First-principles data

When SrCa3Se4 [No. 74] is calculated with SOGGA, the volume is 26.3 Å3/atom.
When AuCuSi [No. 216] is calculated with DFT-r2SCAN, the volume is 15.8 Å3/atom.
We ran DFT-HSE06 on TaRu3Si2 [No. 123] and found that its volume is 13.3 Å3/atom.
We ran DFT-r2SCAN on lithium aluminum selenide (LiAlSe2) [No. 33] and found that its volume is 23.3 Å3/atom.